{"formula": "In₄P₂AsSb", "sg": "P4̄m2, no. 115", "xc": "MGGAC", "directionally averaged hole effective mass (harmonic mean) [mₑ]": 0.190}
{"formula": "MgBa₂Te₂F₂", "sg": "P4̄m2, no. 115", "xc": "HSE06", "computed minimum direct band gap [eV]": 3.179}
{"formula": "half-Heusler RhHfSb", "xc": "PBEsol+DMFT", "largest screened d-shell local moment in the paramagnetic phase [μ_B]": 0.023, "highest instantaneous on-site magnetic moment of the d electrons [μ_B]": 1.165}
{"formula": "RuRh", "sg": "P4/mmm", "xc": "PET-OMAD-S (machine-learned potential)", "transverse elastic wave velocity in the polycrystal [km/s]": 3.986, "Debye characteristic temperature from elastic data [K]": 553.1}
{"formula": "TiFe4Au", "sg": "F-43m", "xc": "r2SCAN+rVV10", "remark": "doubtful", "E_f [eV per atom]": -0.11}
{"formula": "AlRuTa", "sg": "Cmcm, no. 63", "xc": "PBEsol", "E_f [eV per atom]": -0.39}
{"formula": "RhMgLiH₆", "sg": "F4̄3m, no. 216", "xc": "r²SCAN", "D_calc [g/cm3]": 3.276, "mean nearest-neighbor separation [Å]": 1.787, "a-axis length [Å]": 6.575, "⟨dNN⟩ (Li site, 12-fold coordination) [Å]": 2.325}
{"formula": "SrCa5Ga4As8", "sg": "C2", "xc": "PBEsol", "polycrystalline P-wave velocity [km/s]": 4.422, "transverse elastic wave velocity in the polycrystal [km/s]": 2.498, "Debye characteristic temperature from elastic data [K]": 286.2}